We ran hybrid DFT (HSE06) on a neutral missing Rh atom in AgRhGeS4 in Imma, No. 74 (28-atom cell, μi = μi(pure element)) (remark: doubtful: it includes the strain energy of another functional's geometry) and found that its energy of formation is 5.86 eV.

When a neutral missing N atom in Ta5MoN6 in P-6, No. 174 (36-atom cell, μi = μi(pure element)) is calculated with DFT (r2SCAN), the energy of formation is 2.63 eV.

When neutral H at an interstitial site in In4GaN5 in Imm2, No. 44 (30-atom cell, μi = μi(pure element)) is calculated with DFT (r2SCAN), the energy of formation is 0.69 eV.

When a neutral Ni-on-Hf antisite (next to 7 Hf, 4 Ni and 4 Ta) in Hf3TaNi2 in Fmm2 (36-atom cell, from the pure elements) is calculated with MACE-MPA-0 (machine-learned potential), the energy of formation is 0.25 eV.

We ran DFT (r2SCAN) on a neutral P vacancy (site 4 of 4) in GaAl7P4As4 in P1 (32-atom cell, from the pure elements) and found that its energy of formation is 4.14 eV.

We ran SevenNet-0+D3(BJ) (machine-learned potential) on a neutral missing P atom in Al5NP4 in I-4, No. 82 (30-atom cell, μi = μi(pure element)) and found that its energy of formation is 3.36 eV.

When a neutral missing As atom (site 3 of 5) in Ga2Al6As5Sb3 in Cm, No. 8 (32-atom cell, μi = μi(pure element)) is calculated with MS0 (remark: doubtful: it includes the strain energy of another functional's geometry), the energy of formation is 3.99 eV.

When a neutral missing In atom (site 6 of 6) in In3AlN4 in Pm, No. 6 (32-atom cell, μi = μi(pure element)) is calculated with MACE-MPA-0 (machine-learned potential), the energy of formation is 5.14 eV.